Simulation summary

bixbyite In2O3 (Ia-3), Ca on In's site, charge 0, spin 1/2, on the In site with 6 O at a mean 2.18 Å, about C1 symmetry, nucleus: In with 6 O at 2.13 to 2.20 Å, 2.16 Å from the atom with the most spin by PBEsol on HSE06 geometries (remark: a lower, rearranged state exists; the isotropic part lacks core polarization) => ¹¹⁵In isotropic hyperfine constant -115 MHz, axial component of the ¹¹⁵In hyperfine tensor, (A∥ − a_iso)/2 -1.87 MHz
InGaZnO4 (P2/m), vacancy on the Ga sublattice adjacent to a W dopant on an In site, Ga and Zn ordered in rows, charge +1, spin 1/2, on the In site with 6 O at a mean 2.19 Å, about C1 symmetry, nucleus: In with 6 O at 2.14 to 2.21 Å, 4.85 Å from the atom with the most spin by HSE06 (remark: not fully relaxed; the isotropic part lacks core polarization) => ¹¹⁵In isotropic hyperfine constant -1.42 MHz, axial component of the ¹¹⁵In hyperfine tensor, (A∥ − a_iso)/2 0.13 MHz